Task: estimate the r2SCAN with semicore states result for an O atom (bonded to 1 In, 2 Ga and 1 Zn at 1.87 to 2.36 Å) in a-InGaZnO4 at a low density of 5.53 g/cm³ (no defects, quench #8) (remark: such values missed their lab check; a learned potential made the glass).
Answer: ¹⁷O NMR quadrupolar coupling parameter C_Q -1.21 MHz

Q: What does rev-vdW-DF2 give for surface-bound Ti(C6H6) on aluminum-terminated Al3Ti(110) (remark: this method missed its lab check)?
A: The formation energy w.r.t. Ti(s) + CH4(g) + H2(g) is 4.78 eV.

Q: What does harmonic transition-state theory on RPBE//rev-vdW-DF2 give for F atom transfer from adsorbed SiF3N(CH3)2 to the Si-terminated CoSi2(111) surface, leaving SiF2N(CH3)2* (remark: the saddle is mainly another motion than the bond's breaking; the reactant is unbound in this method, so this means little)?
A: The log10 k_f(200 °C) in s⁻¹ is 2.7, the log10 k_f(300 °C) in s⁻¹ is 4.2 and the log10 k_f(400 °C) in s⁻¹ is 5.2.

Q: What does r2SCAN+rVV10 give for a substrate-free HfO2 film with a thickness of 8 cation layers, cut parallel to the (110) plane of the polar Pca21 crystal (polar c axis, 1 O replaced with F (2 F per O) on each face of a 36 Å² surface cell) (remark: the same calculation in HSE06 missed its lab check; the k-mesh can miss a band edge)?
A: The IP (bulk VBM, average of both sides) is 8.39 eV.

Task: estimate the scalar-relativistic r2SCAN result for an isolated P⁰–Ir⁰ atom pair (pair potential normalized to the Coulomb repulsion of the bare nuclei, lowest electronic state obtained) (remark: not checked against measurements; lacks spin-orbit coupling, which matters here).
Answer: screening function χ at an internuclear separation of 1.5 Å 0.000467, screening function χ at an internuclear separation of 1.6 Å 4.58e-05, screening function χ at an internuclear separation of 1.8 Å -0.000408 and screening function χ at an internuclear separation of 2 Å -0.000536

Task: estimate the HSE06 hybrid DFT result for Co on a lattice site (Co_Si) in diamond cubic Si (space group Fd-3m) (charge -1, spin 1, about Cs symmetry, nucleus: Si with 4 Si at 2.35 to 2.36 Å, 5.93 Å from the atom with the most spin, mean of 4 alike) (remark: the isotropic part lacks core polarization).
Answer: ²⁹Si HFC A_xx (principal value of smallest magnitude) -5.53 MHz, ²⁹Si hyperfine parameter A_2 (principal values ordered by magnitude) -5.71 MHz and silicon-29 hyperfine interaction along the principal axis of strongest coupling -7.73 MHz

Task: estimate the r2SCAN+rVV10//rev-vdW-DF2 result for the reaction AlH(Me-amd)* → Al(Me-amd)* + H* on Rh(111) (Me-amd: N,N'-dimethylacetamidinate) (remark: this method puts whole depositions too far uphill; the slab's lower magnetic state isn't used).
Answer: ΔE of reaction with adsorbates at infinite separation 0.02 eV

Task: estimate the scalar-relativistic Hartree-Fock result for an isolated S⁰–Ba⁰ atom pair (state: lowest found, energy reference: free atoms) (remark: not checked against measurements).
Answer: interaction energy at a separation of 0.6 Å 933.1 eV, interaction energy at a separation of 0.7 Å 566.9 eV, interaction energy at a separation of 0.8 Å 368.0 eV, interaction energy at a separation of 0.9 Å 251.3 eV, interaction energy at a separation of 1 Å 174.2 eV and interaction energy at a separation of 1.1 Å 121.1 eV

Task: estimate the r2SCAN+rVV10 result for yttrium and niobium co-doped ZrO2, monoclinic P21/c polymorph, 3.12% and 3.12% of cation sites respectively (fully relaxed Zr30YNbO64 supercell, one special quasi-random structure).
Answer: effective number of nearest neighbors of Y 6.8, mean bond length around Y 2.254 Å, effective number of nearest neighbors of Zr 6.7, mean bond length around Zr 2.142 Å, effective number of nearest neighbors of Nb 6.4 and mean bond length around Nb 2.044 Å

Task: estimate the HSE06 hybrid DFT result for an N vacancy with added H near the interface of Si3N4 on Si(001) (0.1 Å into the Si from interface 1) (remark: one site in one model; includes a wider rearrangement of the stack; not checked against measurements).
Answer: binding energy (positive if bound) relative to interstitial H 4.3 Å into the amorphous Si3N4 (Fermi level at the VBM of Si) 0.19 eV, binding energy (positive if bound) relative to interstitial H 4.3 Å into the amorphous Si3N4 (Fermi level at mid-gap of Si) 1.11 eV and binding energy (positive if bound) relative to interstitial H 4.3 Å into the amorphous Si3N4 (Fermi level at the CBM of Si) 1.35 eV

Task: estimate the r2SCAN+rVV10 result for SiHMe3 adsorbed on hydroxylated monoclinic ZrO2(-111), with 4.5 bridging OH per nm² (not dissociated, surface concentration 0.75E14 cm-2).
Answer: shortest H_ads–Zr_surf bond distance 2.26 Å

Q: What does HSE06 on r2SCAN geometries give for a Zn atom (with a share of the trapped electrons; neighbours O at 1.88, 2.03 and 2.26 Å; nearest metal Zn at 2.45 Å; 1.56 Å from the defect) at an O vacancy (charge 0; the missing O was bonded to 1 In and 3 Zn; nearest metals Zn at 1.5 Å, Zn at 1.6 Å, In at 2.0 Å, Zn at 3.1 Å and Ga at 3.6 Å) in amorphous 2:1:2 indium-gallium-zinc oxide (remark: such values missed their lab check; a learned potential made the glass; the sign means little, as η is near 1)?
A: The ⁶⁷Zn NMR quadrupolar coupling parameter C_Q is -29.2 MHz and the η_Q is 0.89.